First-principles data

[DFT-LDA] Al8In (100) surface [I4/mmm, #139], 8.8 Å film (remark: doubtful: it includes the strain energy of another functional's geometry): surface energy = 0.9 J/m²
[r2SCAN+D3(BJ)] AsSeCl [P63mc, #186], sheet, 1 layer: cleavage energy = 0.3 J/m²
[r2SCAN+SOC] ordered Zr3Ga0.5Al0.5 [P-6m2, #187], V_Zr^0 center (site 2 of 2), 24-atom cell, from the pure elements: defect formation energy = 1.9 eV
[r2SCAN+rVV10] LaNi2Zn5 [Immm]: volume = 16 Å³ per atom
[SCAN] Be6NiO8 [Fm-3m]: calculated band gap = 2.2 eV
[r2SCAN meta-GGA] AlZnPd4Zr2 (10-10) surface [P-3m1, #164], 11.1 Å film: surface energy = 2.0 J/m²
[TPSS] BaRh3Ge2 [P6/mmm], Sr substituting for Ba, 1 in 6 (remark: doubtful: it includes the strain energy of another functional's geometry): substitution energy = -0.1 eV
[r2SCAN meta-GGA] Al3GaIn2P6 [P3m1, #156], V_Al^0 center (site 2 of 3), 36-atom cell (remark: doubtful: the moment doesn't fit the electron count, so bands are partly filled on this k-mesh): net spin moment of the cell = 1.762 μB, largest spin moment on one atom = 0.268 μB
[GGA-PBEsol] In3FeSc3Ge2 [P-62m, #189]: density of states within about 0.2 eV of the Fermi level = 0.412 states/eV per atom, shear modulus (Hill average) = 54.37 GPa, Young's modulus (Hill average) = 136.9 GPa, elastic constant C11 = 164.1 GPa, elastic constant C12 = 61.64 GPa, elastic constant C13 = 66.92 GPa
[r2SCAN meta-GGA] GaNiLa2Si2 (100) surface [Imm2, #44], 8.3 Å film: mean distance to the nearest neighbour = 2.594 Å, distance between the film's outermost nuclei = 6.737 Å, shortest distance between two atoms = 2.277 Å
[v2-sregTM] GaNb4C2P [P-6m2, #187]: density of states within about 0.2 eV of the Fermi level = 0.372 states/eV per atom
[DFT-LDA] Ba3SiO5 [I4/mcm, #140], Ir_Si center, 1 in 4: net spin moment of the cell = 1.003 μB, largest spin moment on one atom = 0.505 μB
[HSE06 hybrid DFT] ordered Ba1.5Sr1.5SnTe4 [Pm, #6]: density = 5.106 g/cm³, mean distance to the nearest neighbour = 3.277 Å, lattice constant a = 6.810 Å, lattice constant b = 13.56 Å, lattice constant c = 6.811 Å, β of the conventional cell = 91.28 °
[GGA-PBEsol] SrTe2 (100) surface [I4/mcm, #140], 10.4 Å film: ionization potential = 4.7 eV
[HSE06 hybrid DFT] LaPdAuSn2 [P4/nmm], neutral Au vacancy, 30-atom cell, from the pure elements (remark: doubtful: it includes the strain energy of another functional's geometry): defect formation energy = 1.2 eV
[r2SCAN meta-GGA] Sn2Pd3Au2 (001) surface [C2/m, #12], 13.0 Å film: density of states within about 0.2 eV of the Fermi level = 0.367 states/eV per atom
[GFN1-xTB (tight binding)] NbSe2 [P63/mmc, #194]: density of states within about 0.4 eV of the Fermi level = 0.997 states/eV per atom
[rev-vdW-DF2] Ti4Al [Imma], (100) surface, 4.4 Å film: work function = 4.0 eV
[DFT-LDA] Ni3GeTe2 [P63/mmc]: density of states within about 0.4 eV of the Fermi level = 0.569 states/eV per atom
[HSE06 hybrid DFT] Al2NiY (100) surface [Cmmm, #65], 10.4 Å film (remark: doubtful: it includes the strain energy of another functional's geometry): surface energy = 1.6 J/m²
[HSE06+D3(BJ)] MgV2O2F8 [C2/m], sheet, 2 layers: electron affinity = 5.7 eV
[rev-vdW-DF2] Mg2RhSi [P63/mmc], (10-10) surface, 10.8 Å film: work function = 3.7 eV
[GGA-PBEsol] V2ZnO4 [I41/amd, #141], Li_V center, 1 in 8: density of states within about 0.4 eV of the Fermi level = 0.400 states/eV per atom, spin polarisation near the Fermi level = 53.42 %, net spin moment of the cell = 3.95 μB, largest spin moment on one atom = 1.498 μB
[r2SCAN meta-GGA] GaIn4BAs6 [P1, #1], Si_B center, 1 in 4 (remark: doubtful): substitution energy = -1.4 eV